amorphous In₂O₃–Al₂O₃–ZnO (54.1 mol% In₂O₃, 29.4 mol% Al₂O₃, 16.5 mol% ZnO) was studied in r2SCAN+rVV10 (remark: a learned potential made the glass), where its high-frequency dielectric constant equals 3.84 and its ε_s equals 14.2.

amorphous In₂O₃–SiO₂ (83.5 mol% In₂O₃, 16.5 mol% SiO₂) was studied in r2SCAN+rVV10 (remark: a learned potential made the glass), where its high-frequency dielectric constant equals 4.29 and its ε_s equals 15.5.

amorphous Al₂O₃–HfO₂–TiO₂ (38.9 mol% Al₂O₃, 54.2 mol% HfO₂, 6.9 mol% TiO₂) was studied in r2SCAN+rVV10 (remark: a learned potential made the glass), where its high-frequency dielectric constant equals 3.62 and its ε_s equals 13.5.

Within r2SCAN+rVV10, amorphous Si₀.₈₁Zr₀.₁B₀.₀₉O₁.₅₂N₀.₂₉ (remark: a learned potential made the glass) is found to have a high-frequency dielectric constant of 2.55 and an ε_s of 5.15.